DFT results

[r²SCAN+rVV10] NF3 adsorbate on a dried a-SiO2 slab with strained, exposed Si and 1.4 free OH groups/nm², non-dissociative adsorption, θ = 0.69 nm⁻² (remark: one small patch, and a learned potential made the glass; the surface is metastable, as it has a lower form; at best metastable, as a reacted form is lower in r2SCAN+rVV10): shortest adsorbate-surface N(ads)···Si(surf) contact (non-bonded) = 3.16 angstrom, largest change in F-N bond length on adsorption = -0.005 angstrom